A Zn atom (neighbours O at 1.88, 1.89, 1.97 and 2.13 Å; nearest metal Ga at 2.92 Å; 4.53 Å from the defect) at an O vacancy (charge +1; the missing O was bonded to 1 Ga and 2 Zn; nearest metals Zn at 1.8 Å, Ga at 1.8 Å, Zn at 2.3 Å, Zn at 2.6 Å and Zn at 3.2 Å) in InGaZnO4 in the amorphous state was studied in LAK on r2SCAN geometries (remark: not checked against measurements; a learned potential made the glass; it may ionize in a larger cell; the isotropic part lacks core polarization; this form is never the stable one in HSE06), where its zinc-67 isotropic hyperfine constant equals 15.7 MHz, its ⁶⁷Zn hyperfine coupling Axx (smallest-magnitude principal value) equals 14.9 MHz, its principal ⁶⁷Zn HFCC (middle in magnitude) equals 15.2 MHz and its largest-magnitude principal component of the zinc-67 hyperfine interaction equals 16.9 MHz.